[DFT-PBEsol] scandium at a Σ13 (510)[001] symmetrical tilt grain boundary in body-centered cubic molybdenum, 1.32 solute atoms per nm² (remark: the same calculation in r2SCAN missed its lab check): most negative segregation energy among the sites, from the most stable site in bulk Mo (negative = attractive) = -0.97 eV
[DFT-PBEsol] interphase-boundary diffusion of Si along coincidence-matched Mo(110)/Ta-terminated WC-prototype TaN(0001), matched at 15:14 surface cells, rotated by 0.4°, TaN strained by 1.4% and -0.7% (remark: the same calculation in r2SCAN missed its lab check; an idealized interface): ΔE_seg (reference: most stable solute site in bulk Mo, negative = segregation favored) = -0.35 eV